Formula	Symmetry	Case	Theory	Remark	Result
Al2SbAs	R3m	-1.6% biaxial strain in the (0001) plane	PBE	-	frequency of the lowest Γ-point optical mode (negative values denote imaginary frequencies) 58.78 cm⁻¹
intermetallic Ti2MoFe	No. 10	-	PBEsol	-	formation enthalpy -0.09 eV per atom
Ru2PtNi	P-6m2	-	vdW-DF2	-	N(E) within ~0.2 eV of EF 1.571 states/eV per atom
strontium titanium ruthenium oxide Sr2TiRuO6	No. 127	-	TPSS	doubtful: it includes the strain energy of another functional's geometry	formation enthalpy -2.54 eV per atom
barium lead hafnium oxide BaPbHf2O6	No. 123	-	PBE0@PBE	-	theoretical minimum direct band gap 5.690 eV
L12 Pt3In	-	-	PBE	-	N(E) within ~0.2 eV of EF 0.754 states/eV per atom; mean carrier speed at the Fermi energy 3.971 10⁵ m/s
indium gallium aluminum selenide InGaAl2Se6	No. 164	-	PBEsol	-	N(E) within ~0.2 eV of EF 0.365 states/eV per atom
indium aluminum arsenide In4AlAs5	No. 160	-	PBE	-	average volume per atom 28.3 A^3/atom